{"formula": "tetragonal TlBCl₄", "sg": "P4̄2₁c, no. 114", "xc": "r2SCAN+rVV10", "electron effective mass [m_e]": 1.00}
{"formula": "monoclinic Na₂Cd(SO₄)₂·4H₂O", "sg": "P2₁/c, no. 14", "xc": "DFT (r2SCAN)", "electron effective mass [m_e]": 0.58}
{"formula": "SrZnSbF", "sg": "P4/nmm", "xc": "DFT (r2SCAN)", "electron effective mass [m_e]": 0.19}
{"formula": "orthorhombic RbZnAuS₂", "sg": "Cmme, no. 67", "xc": "r2SCAN+rVV10", "electron effective mass [m_e]": 0.51}